r²SCAN + one-dimensional multiphonon theory with HSE06 coupling gives Sb on Si's site next to a vacancy of Ge in zinc-blende SiGe (F-43m) (an ordered alloy, net spin 1 μB at charge 0 and 0 μB at charge -1) (remark: the same atoms are lower as another defect; may be a broken-symmetry spin state; it has rearranged away from the named sites; a lower electronic state was found; the carrier changes its orbital on the way; one vibration describes it poorly; from an extrapolated curve; other routes probably dominate; such values missed their lab check badly, and real capture can be far faster) a hole capture cross-section σ_p at 300 K via direct multiphonon emission, defect charge q = -1 before capture of 2.3e-22 cm².
rev-vdW-DF2 predicts that EtI adsorbed on Ru(0001), with a quarter layer of O in hcp hollows (2×2) (coverage 0.99 per nm², intact) (remark: not checked against measurements) has an adsorption energy (negative if bound) of -1.26 eV.
RPBE + harmonic transition-state theory on rescaled rev-vdW-DF2 geometries and vibrations predicts that N out-diffusion at the Ir(111) surface (least strongly bound atom of the N adlayer (10.3 nm⁻², 6 per cell), from its lowest-energy site within 2.15 Å below the surface to its lowest-energy adsorption site, other adatoms remaining on the surface) (remark: not checked against measurements) has a lg(k/s⁻¹) at 200 °C of -5.4, a lg(k/s⁻¹) at 300 °C of -2.1 and a lg(k/s⁻¹) at 400 °C of 0.1.
r²SCAN+rVV10 predicts that the band of the skeletal bend at Mo bonded to C, Cl and two O (mixed with the Mo-Cl stretch of Cl bonded to Mo; one mode per cell) at the reacting site after the step C-H* + MoO2Cl2 → C-MoO2Cl* + HCl on H-passivated diamond(111) with a single H on each top-layer C (simulation cell of 0.9 nm²) (remark: not checked against measurements; the product may have lower forms; less sure, as it couples to atoms that were held) has an IR intensity per cell with the field normal to the surface of 4.8 km/mol.